DFT results

Within HSE06, La6GeBi2Te3 (space group C2/m, No. 12) is found to have a DOS within ~0.4 eV of EF of 0.310 states/eV per atom.
Within HSE06, neutral antisite phosphorus on the nickel sublattice in NiIr3La2P4 (space group P-4m2, No. 115) (40-atom cell, from the pure elements) (remark: doubtful: it includes the strain energy of another functional's geometry) is found to have an E_form of 0.3 eV.
Within r2SCAN, the (101) surface of Ti6C2N (space group P42/mnm) (8.7 Å film) is found to have a surface energy of 3.0 J/m^2.
Zr3MoRu2Si3 (space group Amm2) was studied in PBEsol, where its DOS within ~0.2 eV of EF equals 0.355 states/eV per atom.
Within HSE06, a (010)-oriented surface of AlGaSc3N5 (space group Imm2, No. 44) (4.4 Å film) is found to have a conduction band minimum below the vacuum level of 2.1 eV.
Cd2Ge2P3As (space group C2, No. 5) was studied in r2SCAN, where its V/N equals 23 Å³/atom.
Within r2SCAN, a neutral zinc vacancy defect in ZnCd3SeTe3 (space group Pm, No. 6) (32-atom cell, from the pure elements) (remark: doubtful: it includes the strain energy of another functional's geometry) is found to have an E_form of 2.9 eV.
Cu2Pt2Co (space group R3m, No. 160) was studied in PBEsol, where its magnetization M equals 0.4 μB/atom.
Within LDA, a neutral C interstitial in NaBa3Ru2O9 (space group P-3m1) (30-atom cell, from the pure elements) (remark: doubtful: it includes the strain energy of another functional's geometry) is found to have an E_form of 0.9 eV.
Within r2SCAN, a neutral nitrogen interstitial in Sn4V6Zr (space group C2/m, No. 12) (33-atom cell, from the pure elements) is found to have an E_form of -2.4 eV.
Neutral antisite selenium on the tin sublattice in SnCuAg2Se4 (space group I-42m, No. 121) (32-atom cell) was studied in r2SCAN, where its avg. 1NN radial relaxation around the defect (+ outward, − inward) equals 0.004 Å and its maximum displacement of a host atom from its unrelaxed position equals 0.071 Å.
Within r2SCAN, Al substituting for Ga in Sc3GaO (space group P63/mmc) (1 in 6) is found to have a substitutional energy of 0.4 eV.
A freestanding sheet of GaInSeTe (space group P63mc, No. 186) (1 layer) was studied in HISS+SOC (remark: doubtful), where its ionisation energy equals 6.4 eV.
Within r2SCAN, neutral antisite vanadium on the gold sublattice in AuMoV2 (space group P4/mmm, No. 123) (32-atom cell) is found to have an avg. 1NN radial relaxation around the defect (+ outward, − inward) of -0.054 Å and a maximum displacement of a host atom from its unrelaxed position of 0.085 Å.
A freestanding sheet of Cr2NbSe6 (space group C2/m, No. 12) (2 layers) was studied in r2SCAN, where its magnetization M equals 0.6 μB/atom.
Within r2SCAN, V3SiC (space group Pnma, No. 62) is found to have a cell parameter a of 6.780 Å, a cell parameter along the b axis of 3.014 Å and a c-axis length of 11.14 Å.
Within PET-OMat-S (machine-learned potential), PdPt2Fe3 (space group P2/m, No. 10) (remark: without LO-TO splitting) is found to have a highest phonon wavenumber at q = 0 (without LO–TO splitting) of 278 cm-1.
A (100)-oriented surface of ordered Sn0.5Ge0.5O2 (space group I41md, No. 109) (9.8 Å film) was studied in HISS, where its conduction band minimum below the vacuum level equals 5.6 eV.
A manganese dopant on an iron site in Pd6FeW (space group P4/mmm, No. 123) (1 in 4) was studied in HSEsol (remark: doubtful: the run may have ended in a false, metastable or unconverged electronic or spin state), where its DOS within ~0.4 eV of EF equals 0.373 states/eV per atom, its spin polarization near the Fermi level equals 12.02 %, its total spin moment per cell equals 19.54 μ_B and its largest on-site spin moment equals 4.540 μ_B.
Hf2TeSe (space group Pc) was studied in LDA (remark: doubtful: it includes the strain energy of another functional's geometry), where its formation energy equals -1.0 eV/atom.
In4K4AsP3 (space group P1, No. 1) was studied in r2SCAN, where its V/N equals 30 Å³/atom.
Within HSE06, the (10-10) surface of AuPd2InSn2 (space group P-3m1) (11.9 Å film) is found to have a work function of 4.4 eV.
A (110)-oriented surface of NbFr2Br6 (space group Fm-3m, No. 225) (15.2 Å film) was studied in r²SCAN+SOC (remark: doubtful: it includes the strain energy of another functional's geometry), where its surface energy equals 0.1 J/m^2.
A cadmium dopant on a gallium site (site 1 of 4) in AlGa4P3As2 (space group R3m, No. 160) (1 in 16) was studied in DD-r²SCANH, where its calculated largest Eg near the Fermi energy equals 1.467 eV and its calculated HOMO-LUMO energy gap ΔEHL equals 0.000 eV.